Calculated properties

At the r2SCAN+U and HSE06 level, AgFe(SeO4)2 (C2/m, no. 12) shows a highest polar LO phonon frequency of 959 cm⁻¹.
According to r²SCAN, Sc4SeS5 (C2/m) has a highest polar LO phonon frequency of 426 cm⁻¹.
At the r²SCAN level, LAO (LaAlO3) (I4/mcm, no. 140) (remark: has imaginary modes) shows a highest polar LO phonon frequency of 729 cm⁻¹.
According to r2SCAN and r2SCAN+rVV10, PdSe2O5 (C2/c, no. 15) has a highest polar LO phonon frequency of 841 cm⁻¹.
At the r²SCAN level, Sr2SnO4 (Pbam) shows a highest polar LO phonon frequency of 633 cm⁻¹.
According to r2SCAN and r2SCAN+rVV10, WMoSeS3 (P-6m2) has a highest polar LO phonon frequency of 468 cm⁻¹.
At the r2SCAN and r2SCAN+rVV10 level, SrLaCuTe2Se (Cmcm, no. 63) shows a highest polar LO phonon frequency of 200 cm⁻¹.
When ThO2 (Fm-3m) is measured, the zone-centre LO phonon is 568 cm⁻¹ (fluorite). According to r²SCAN, thoria (ThO2) (Fm-3m, no. 225) has a highest polar LO phonon frequency of 576 cm⁻¹.